| compound | space group | case | theory | remark | result |
|---|---|---|---|---|---|
| silylated SiO2 (α-cristobalite, (101) face) with 2.4 –OSi(CH₃)₃ and 2.4 residual OH per nm² | - | C atom (in a molecule with no bond to the surface; bonded to 3 H and C) of intact adsorbed Si(nPr)(OMe)3, coverage 0.61 per nm² | r²SCAN ΔSCF on r²SCAN+rVV10 geometries | not checked against measurements; one of several forms of this termination | core-level C 1s binding-energy shift (relative to C bonded to 3 H and C in gaseous Si(nPr)(OMe)3) -0.33 eV; initial-state part of the C 1s shift (relative to C bonded to 3 H and C in gaseous Si(nPr)(OMe)3) 0.27 eV; final-state (screening) part of the C 1s shift (relative to C bonded to 3 H and C in gaseous Si(nPr)(OMe)3) -0.60 eV |
| uncovered (111) face of aluminum | - | C atom (in CH3Al; bonded to 3 H and Al) of the adsorbed product of the step AlMe2* → AlMe* + Me* (earlier: AlMe3 monomer dissociates at its bond to Me), coverage 0.91 per nm² | PBEsol ΔSCF on r²SCAN+rVV10 geometries | not checked against measurements; the product may have lower forms | vacuum-referenced C 1s BE shift (adsorbate-free substrate's work function added) from the vapor-phase AlMe3 value for C with bonds to 3 H and Al -1.63 eV |
| bare Mo(110) | - | C atom (bonded to H and 2 C, and to 2 Mo of the surface) of intact adsorbed NiCp2, coverage 0.89 per nm² | PBEsol ΔSCF on r²SCAN+rVV10 geometries | not checked against measurements; partly dissociated, with a bond stretched by over 18%; at best metastable, as a reacted form is lower | shift in C 1s core ionisation energy (binding energy plus adsorbate-free surface work function) relative to carbon attached to 4 H in CH4 gas -1.84 eV |
| alpha-Al2O3 | R-3c, No. 167 | carbon–copper complex (C_{O}–Cu_{i}), charge -1, atom: C with 4 Al at 1.86 to 1.95 Å and 1 Cu at 1.89 Å, part of the defect | PBEsol ΔSCF on r²SCAN geometries | such values missed their lab check; less sure, as charge may have moved towards the hole | ΔEB(C 1s) relative to C_Al (q = +1) -11.90 eV |
| uncovered (111) face of copper | - | C atom (bonded to 2 H, N and C) of intact adsorbed (3-dimethylaminopropyl)dimethylindium, coverage 1.14 per nm² | PBEsol ΔSCF on r²SCAN+rVV10 geometries | not checked against measurements; partly dissociated, with a bond stretched by over 18%; at best metastable, as a reacted form is lower | core-level C 1s binding-energy shift (relative to C bonded to 2 H, N and C in gaseous InMe2(dmp), after adding the adsorbate-free surface's work function) -1.23 eV |
| fluorinated ZnO(10-10) (wurtzite) with F at 11.9 per nm² | - | C atom (bonded to 3 H and N; one of 4 alike) of intact adsorbed SiMe2(NMe2)2, coverage 0.75 per nm² | HSE06 ΔSCF on r²SCAN+rVV10 geometries | not checked against measurements; the surface is metastable, as it has a lower form; a bond of the surface opens | C 1s CLS (ref.: C bonded to 3 H and 1 N in BDMADMS gas) 0.93 eV |
| H-covered Si(100)-p(2×1) with all dimers doubly occupied (one H per dimer Si) | - | C atom (in C3H8N; bonded to 3 H and N) of the adsorbed product of the step Si-H* + Hf(NEtMe)4 → Si-NEtMe* + HfH(NEtMe)3, coverage 0.85 per nm² | PBEsol ΔSCF on r²SCAN+rVV10 geometries | not checked against measurements; the product may have lower forms | carbon 1s core-electron binding-energy shift relative to C bonded to 3 H and N in gaseous Hf(NEtMe)4, averaged over 4 such atoms -0.60 eV |
| bare AlN(10-10) | - | C atom (bonded to 2 H and 2 C; one of 2 alike) of intact adsorbed Ru(EtCp)2, coverage 0.59 per nm² | PBEsol ΔSCF on r²SCAN+rVV10 geometries | not checked against measurements; partly dissociated, with a bond stretched by over 18% | core-level C 1s binding-energy shift (relative to C bonded to 2 H and 2 C in gaseous Ru(EtCp)2) -0.16 eV |